Computed values

Compound & Space group & Case & Method & Theoretical band gap [eV] & experiment \\
\hline
X2-Sc$_{2}$SiO$_{5}$ & - & -0.75% biaxial strain in the (001) plane & DFT (r2SCAN) & 5.12 & - \\
AlGa$_{2}$B$_{2}$P$_{5}$ & R3m, #160 & -2% uniaxial strain along [0001] & hybrid DFT (HSE06) & 1.48 & - \\
Pt-Ni compound Pt$_{4}$Ni$_{3}$ & R3, #146 & no spin & TM & 0.00 & - \\
calcium vanadium nitride Ca$_{3}$VN$_{3}$ & Cmcm, #63 & - & PBEsol+DMFT & 0.72 & - \\
Bi$_{2}$GeO$_{5}$ & Cmc2$_{1}$, #36 & +3% biaxial strain in the (001) plane & B3PW91 & 4.16 & Bi2GeO5 (orthorhombic, Cmc21): optical gap 3.35 eV (powder, nanostructure, from absorption edge near 370 nm, nanosheet microflowers, UV-vis diffuse reflectance) \\
MoNbCo2Si4 & P-4m2 & - & HSEsol & 0.00 & - \\
B2 RuTa & - & at 4.5 GPa & DFT (LDA) & 0.00 & - \\
Sr-Au-Zn compound Sr$_{4}$AuZn$_{3}$ & Pmm2, #25 & -3% biaxial strain in the (001) plane, other dimensions held & DFT (r2SCAN) & 0.00 & - \\
Gd-Ni-Pb compound GdNiPb$_{2}$ & P4/nmm, #129 & - & EV93 & 0.00 & - \\
niobium palladium telluride Nb$_{2}$PdTe$_{4}$ & C2/m, #12 & - & DFT-PBEsol & 0.00 & - \\
Ti-Cd-Mg compound TiCdMg$_{2}$ & P4/mmm, #123 & - & vdW-DF & 0.00 & - \\
Ti-Rh-Cu compound TiRhCu$_{4}$ & F$\bar{4}$3m, #216 & - & hybrid DFT (HSE06) & 0.00 & - \\
palmierite-type Nb$_{2}$Ba$_{3}$O$_{8}$ & - & at 3 GPa & M08-SO & 8.30 & - \\
W-Ni compound WNi$_{3}$ & P6$_{3}$/mmc, #194 & - & WC+SOC & 0.00 & - \\
Co-Nb compound CoNb$_{6}$ & I4/mmm, #139 & -0.75% uniaxial strain along [001] & DFT (r2SCAN) & 0.00 & - \\
KPN5O2 & P21/c & - & HSE12 & 0.00 & - \\